Computed values

C15 Rh₂Sr was studied in r2SCAN meta-GGA, where its Sr-site V_zz equals 0.00 ×10²¹ V/m², its Rh-site V_zz equals -2.09 ×10²¹ V/m² and its asymmetry parameter η of the Rh EFG tensor equals 0.00. La3CoGa10 (Pmmm) was studied in r2SCAN meta-GGA, where its σ_abs/V for a small spherical nanoparticle in water at λ = 400–700 nm equals 13 μm²/μm³ and its σ_abs/V for a small spherical nanoparticle in water at λ = 700–1350 nm equals 4.8 μm²/μm³. Within r2SCAN+U, AgBr₅Np (C2/c) is found to have a mean Bader effective charge Q_B of Ag of 0.54 e, a mean Bader effective charge Q_B of Np of 2.17 e and a mean Bader effective charge Q_B of Br of -0.54 e. Within r2SCAN meta-GGA, Ca3Ga5 (Cmcm) is found to have an average atomic basin volume of calcium from Bader analysis of 14.9 Å³ and an average atomic basin volume of gallium from Bader analysis of 26.5 Å³.